crystal	case	method	remark	E$_{B}$(N 1s) (adsorbate-free surface E$_{vac}$ = 0, calibrated to one experimental line) [eV]
hydroxylated m-HfO$_{2}$(001) at a bridging OH coverage of 7.6 nm⁻²	N atom (in C8H24N4Ta; bonded to 2 C and Ta; one of 2 alike) of the adsorbed product of the step O-H* + Ta(NMe2)5 → O-Ta(NMe2)4* + HNMe2, θ = 0.95 nm⁻²	HSE06 ΔSCF on r2SCAN+rVV10 geometries	its lab check passed, but had no case like this; the product may have lower forms	402.86